| crystal | system | theory | remark | result |
|---|---|---|---|---|
| PSG with a 1:8 P:Si atomic ratio (modeled as Si<sub>32</sub>P<sub>4</sub>O<sub>74</sub>) | one N2 molecule | transition-state theory on r²SCAN+rVV10 | not checked against measurements; the glass is a bond-switching model; uncertain by an order of magnitude or more; a real film may be far more permeable | log10 permeability in mol/(m s Pa) at 25 °C (dilute-gas limit, median of 5 cells) -29.6; log10 permeability in mol/(m s Pa) at 200 °C (dilute-gas limit, median of 5 cells) -24.3; log10 permeability in mol/(m s Pa) at 400 °C (dilute-gas limit, median of 5 cells) -21.5; log10 permeability in mol/(m s Pa) at 900 °C (dilute-gas limit, median of 5 cells) -18.6 |
| OSG (SiCOH) with one methyl group per Si atom (modeled as Si<sub>22</sub>C<sub>22</sub>O<sub>33</sub>H<sub>66</sub>) | one H2 molecule, bottleneck geometry for a single cell: centre to nearest atom of the empty glass 2.13 Å, shortest guest–glass separation H···H 2.26 Å | transition-state theory on r²SCAN+rVV10 | not checked against measurements; the glass is a bond-switching model; uncertain by an order of magnitude or more; a real film may be far more permeable | cell-specific log10 permeability (mol/(m s Pa), dilute gas, T = 25 °C) -15.9; cell-specific log10 permeability (mol/(m s Pa), dilute gas, T = 200 °C) -14.6; cell-specific log10 permeability (mol/(m s Pa), dilute gas, T = 400 °C) -13.9 |
| low-density SiO<sub>2</sub> glass | one Ar atom, passing through a ring of 9 Si and 9 O at one periodic cell's bottleneck, centred 2.61 Å from the nearest atom of the undisturbed structure, closest contact 2.83 Å between Ar of the gas and O of the glass | transition-state theory on r²SCAN+rVV10 | not checked against measurements; the glass is a bond-switching model; uncertain by an order of magnitude or more; a real film may be far more permeable | cell-specific log10 permeability (mol/(m s Pa), dilute gas, T = 25 °C) -15.1; cell-specific log10 permeability (mol/(m s Pa), dilute gas, T = 200 °C) -14.5; cell-specific log10 permeability (mol/(m s Pa), dilute gas, T = 400 °C) -14.1; cell-specific log10 permeability (mol/(m s Pa), dilute gas, T = 900 °C) -13.8 |
| a-SiOCN (11 at.% H, Si<sub>40</sub>O<sub>40</sub>N<sub>18</sub>C<sub>10</sub>H<sub>14</sub> supercell) | one CH4 molecule, at one cell's bottleneck, in a ring of 11 Si, 2 C, 2 N and 7 O atoms, centred 2.29 Å from the nearest atom of the undisturbed glass, closest contact H to H 1.88 Å | transition-state theory on r²SCAN+rVV10 | not checked against measurements; the glass is a bond-switching model; may hold only below about 10^5 Pa; uncertain by an order of magnitude or more; a real film may be far more permeable | cell-specific log10 permeability (mol/(m s Pa), dilute gas, T = 25 °C) -22.1 |
| a-SiBCN (8 at.% H, Si<sub>28</sub>B<sub>24</sub>N<sub>54</sub>C<sub>8</sub>H<sub>10</sub> supercell) | one CO molecule | transition-state theory on rev-vdW-DF2 on r²SCAN+rVV10 geometries | not checked against measurements; the glass is a bond-switching model; for the intact gas, which may also react with the glass; may be too low, as a cell with no path isn't counted; uncertain by an order of magnitude or more; a real film may be far more permeable | log10 permeability in mol/(m s Pa) at 200 °C (dilute-gas limit, median of 4 cells) -27.4; log10 permeability in mol/(m s Pa) at 400 °C (dilute-gas limit, median of 4 cells) -23.9 |
| organosilicate glass (SiCOH) with two methyl groups to three Si (modelled as Si27C18O45H54) | one HF molecule, at one cell's bottleneck, centred 1.94 Å from the nearest atom of the undisturbed glass, closest contact H to O 2.08 Å | transition-state theory on r²SCAN+rVV10 | not checked against measurements; the glass is a bond-switching model; may hold only below about 10^3 Pa; one of the path's saddles is unconfirmed, so the barrier may be too low; a lower path may be missing; uncertain by an order of magnitude or more; a real film may be far more permeable | cell-specific log10 permeability (mol/(m s Pa), dilute gas, T = 25 °C) -11.2 |
| amorphous silicon oxyfluoride (SiOF) whose F atomic fraction is 7% (represented by Si<sub>36</sub>F<sub>8</sub>O<sub>68</sub>) | one N2 molecule | transition-state theory on PBE0-D3(BJ) on r²SCAN+rVV10 geometries | not checked against measurements; the glass is a bond-switching model; uncertain by an order of magnitude or more; a real film may be far more permeable | log10 permeability in mol/(m s Pa) at 25 °C (dilute-gas limit, median of 5 cells) -26.2; log10 permeability in mol/(m s Pa) at 200 °C (dilute-gas limit, median of 5 cells) -22.0; log10 permeability in mol/(m s Pa) at 400 °C (dilute-gas limit, median of 5 cells) -19.7; log10 permeability in mol/(m s Pa) at 900 °C (dilute-gas limit, median of 5 cells) -17.4 |
| amorphous silicon oxycarbide with 9% C and no H (modelled as Si42C10O64) | one NO molecule, at one cell's bottleneck, in a ring of 9 Si and 9 O atoms, centred 2.42 Å from the nearest atom of the undisturbed glass, closest contact N to O 2.52 Å | transition-state theory on r²SCAN+rVV10 | not checked against measurements; the glass is a bond-switching model; the search can miss sites where the gas takes an electron or reacts; uncertain by an order of magnitude or more; a real film may be far more permeable | cell-specific log10 permeability (mol/(m s Pa), dilute gas, T = 25 °C) -17.4; cell-specific log10 permeability (mol/(m s Pa), dilute gas, T = 200 °C) -16.6; cell-specific log10 permeability (mol/(m s Pa), dilute gas, T = 400 °C) -16.1; cell-specific log10 permeability (mol/(m s Pa), dilute gas, T = 900 °C) -15.5 |
| amorphous Al2O3 | one H2O molecule | transition-state theory on r²SCAN on r²SCAN+rVV10 geometries | not checked against measurements; a learned potential made the glass; for the intact gas, which may also react with the glass; may be too low, as a cell with no path isn't counted; uncertain by an order of magnitude or more; a real film may be far more permeable; in some cells the gas reacts beyond the saddle, or a lower path may be missing | log10 of the permeability in mol/(m s Pa) (dilute gas, 200 °C, median from one cell) -41.3; log10 of the permeability in mol/(m s Pa) (dilute gas, 400 °C, median from one cell) -33.8 |
| organosilicate glass (SiCOH) with CH2 as a quarter of its bridges (modelled as Si32C16O48H32) | one CO molecule, at one cell's bottleneck, in a ring of 8 Si, 2 C and 6 O atoms, centred 2.13 Å from the nearest atom of the undisturbed glass, closest contact O to H 2.21 Å | transition-state theory on r²SCAN+rVV10 | not checked against measurements; the glass is a bond-switching model; uncertain by an order of magnitude or more; a real film may be far more permeable | cell-specific log10 permeability (mol/(m s Pa), dilute gas, T = 25 °C) -29.8; cell-specific log10 permeability (mol/(m s Pa), dilute gas, T = 200 °C) -24.6; cell-specific log10 permeability (mol/(m s Pa), dilute gas, T = 400 °C) -21.8 |
| hydrogenated amorphous carbon (a-C:H) with 36% H (modelled as C96H54) | one CH4 molecule | transition-state theory on PBE0-D3(BJ) on r²SCAN+rVV10 geometries | not checked against measurements; the glass is a bond-switching model; uncertain by an order of magnitude or more; a real film may be far more permeable; in some cells a lower path may be missing | log10 permeability in mol/(m s Pa) at 25 °C (dilute-gas limit, median of 5 cells) -56.8; log10 permeability in mol/(m s Pa) at 200 °C (dilute-gas limit, median of 5 cells) -41.5; log10 permeability in mol/(m s Pa) at 400 °C (dilute-gas limit, median of 5 cells) -33.6 |
| amorphous Si4O5N2 | one NH3 molecule | transition-state theory on r²SCAN on r²SCAN+rVV10 geometries | not checked against measurements; a learned potential made the glass; may hold only below about 10^-3 Pa; uncertain by an order of magnitude or more; a real film may be far more permeable; in some cells a lower path may be missing, or one of the path's saddles is unconfirmed, so the barrier may be too low | log10 permeability in mol/(m s Pa) at 25 °C (dilute-gas limit, median of 5 cells) -38.2 |
| hydrogenated amorphous silicon carbide (a-SiC:H, 42 at.% H, Si<sub>40</sub>C<sub>44</sub>H<sub>60</sub> cell) | one Ne atom | transition-state theory on PBE0-D3(BJ) on r²SCAN+rVV10 geometries | not checked against measurements; the glass is a bond-switching model; uncertain by an order of magnitude or more; a real film may be far more permeable | log10 permeability in mol/(m s Pa) at 25 °C (dilute-gas limit, median of 5 cells) -29.3; log10 permeability in mol/(m s Pa) at 200 °C (dilute-gas limit, median of 5 cells) -23.6; log10 permeability in mol/(m s Pa) at 400 °C (dilute-gas limit, median of 5 cells) -20.7 |
| organosilicate glass (SiCOH) with one methyl group to three Si (modelled as Si30C10O55H30) | one Cl2 molecule | transition-state theory on r²SCAN on r²SCAN+rVV10 geometries | not checked against measurements; the glass is a bond-switching model; may hold only below about 10^4 Pa; uncertain by an order of magnitude or more; a real film may be far more permeable; in some cells a lower path may be missing, or the top is approximate, as no saddle converged | log10 permeability in mol/(m s Pa) at 25 °C (dilute-gas limit, median of 5 cells) -30.4 |
| B/P co-doped amorphous silica (3 B and 2 P per 14 Si, Si<sub>28</sub>B<sub>6</sub>P<sub>4</sub>O<sub>75</sub> supercell) | one H2O molecule, site: bottleneck of one cell, ring atoms: 5 Si, 1 B, 1 P, 7 O, center to nearest atom of undisturbed glass: 2.12 Å, closest contact: H–O 1.91 Å | transition-state theory on r²SCAN+rVV10 | not checked against measurements; the glass is a bond-switching model; a lower path may be missing; uncertain by an order of magnitude or more; a real film may be far more permeable | cell-specific log10 permeability (mol/(m s Pa), dilute gas, T = 200 °C) -16.3; cell-specific log10 permeability (mol/(m s Pa), dilute gas, T = 400 °C) -16.0; cell-specific log10 permeability (mol/(m s Pa), dilute gas, T = 900 °C) -15.6 |
| amorphous Si<sub>46</sub>N<sub>32</sub>C<sub>26</sub>H<sub>28</sub> (SiCN:H, [H] = 21 at.%) | one HCl molecule | transition-state theory on r²SCAN on r²SCAN+rVV10 geometries | not checked against measurements; the glass is a bond-switching model; for the intact gas, which may also react with the glass; may be too low, as a cell with no path isn't counted; uncertain by an order of magnitude or more; a real film may be far more permeable | log10 of the permeability in mol/(m s Pa) (dilute gas, 200 °C, median from one cell) -27.7; log10 of the permeability in mol/(m s Pa) (dilute gas, 400 °C, median from one cell) -24.0 |
| amorphous Si<sub>36</sub>O<sub>75</sub>H<sub>6</sub> cell representing SiO<sub>2</sub> with one OH per six silicon atoms | one Xe atom | transition-state theory on r²SCAN+rVV10 | not checked against measurements; the glass is a bond-switching model; uncertain by an order of magnitude or more; a real film may be far more permeable | log10 permeability in mol/(m s Pa) at 25 °C (dilute-gas limit, median of 5 cells) -44.6; log10 permeability in mol/(m s Pa) at 200 °C (dilute-gas limit, median of 5 cells) -33.3; log10 permeability in mol/(m s Pa) at 400 °C (dilute-gas limit, median of 5 cells) -27.5 |